Q: What does ωB97M-V/SMD//B3LYP-D4 give for the first transition state for cleavage of the Al–As bond in the AlAs cluster model Al(OH)2(H2O)-AsH2 by OH⁻ in aqueous solution (3 further explicit waters, etchant at 1 mol/L, hydrolysis; at this point: Al-As breaks)?
A: The Al-As Wiberg bond order (bond to the leaving group) is 0.15, the intrinsic atomic orbital charge on the central Al is 1.48 e and the intrinsic atomic orbital charge on the leaving As is -0.70 e.